Simulation summary

[r2SCAN] Ag₂SnTeO₆ (C2/m, monoclinic), Sn-119 Mossbauer data: isomer shift against CaSnO3 or SnO2 (Sn) = 0.07 mm/s, quadrupole splitting (Sn) = 0.06 mm/s, field gradient Vzz (Sn) = -0.71 ×10²¹ V/m², field gradient's asymmetry (Sn) = 0.79
[r2SCAN] Mn₂Ni₅Sn (Pbam, orthorhombic), Sn-119 Mossbauer data: isomer shift against CaSnO3 or SnO2 (Sn) = 1.44 mm/s, quadrupole splitting (Sn) = 0.14 mm/s, field gradient Vzz (Sn) = -1.69 ×10²¹ V/m², field gradient's asymmetry (Sn) = 0.32
[r2SCAN] BaIr2SnSb (P21/m), 119Sn Mössbauer spectrum: isomer shift against CaSnO3 or SnO2 (Sn) = 1.75 mm/s, quadrupole splitting (Sn) = 0.68 mm/s, field gradient Vzz (Sn) = -8.20 ×10²¹ V/m², field gradient's asymmetry (Sn) = 0.01
[r2SCAN] La4Zn3Sn (R-3m), 119Sn Mössbauer spectrum: isomer shift against CaSnO3 or SnO2 (Sn) = 1.99 mm/s, quadrupole splitting (Sn) = -0.23 mm/s, field gradient Vzz (Sn) = 2.77 ×10²¹ V/m², field gradient's asymmetry (Sn) = 0.00
[r2SCAN] Y₆SnP₂S₃ (C2/m, monoclinic), Sn-119 Mossbauer data: isomer shift against CaSnO3 or SnO2 (Sn) = 1.96 mm/s, quadrupole splitting (Sn) = -0.57 mm/s, field gradient Vzz (Sn) = 6.85 ×10²¹ V/m², field gradient's asymmetry (Sn) = 0.25
[r²SCAN+rVV10] Ba4SnTeBr2 (P2/m), 119Sn Mössbauer spectrum: isomer shift against CaSnO3 or SnO2 (Sn) = 1.98 mm/s, quadrupole splitting (Sn) = -0.33 mm/s, field gradient Vzz (Sn) = 3.82 ×10²¹ V/m², field gradient's asymmetry (Sn) = 0.57
[r2SCAN] Pd₁₂Cu₃Sn (P4/mmm, tetragonal), Sn-119 Mossbauer data: isomer shift against CaSnO3 or SnO2 (Sn) = 1.52 mm/s, quadrupole splitting (Sn) = 0.12 mm/s, field gradient Vzz (Sn) = -1.45 ×10²¹ V/m², field gradient's asymmetry (Sn) = 0.00
[r2SCAN] Ca₃Zn₄Sn₂ (C2/m, monoclinic), Sn-119 Mossbauer data: isomer shift against CaSnO3 or SnO2 (Sn) = 1.82 mm/s, quadrupole splitting (Sn) = -0.34 mm/s, field gradient Vzz (Sn) = 4.04 ×10²¹ V/m², field gradient's asymmetry (Sn) = 0.25